DFT results

Calculations on trigonal Ba₃Au₂Se₂ in P3̄m1 with DFT (r2SCAN) yield a density of 6.59 g/cm³, an energy above competing phases of 138 meV/atom and a cohesive energy of 4.14 eV/atom.
With DFT (r2SCAN), we obtain for trigonal CaNi₂O₂ in P3̄m1 a formation energy of -1.38 eV/atom.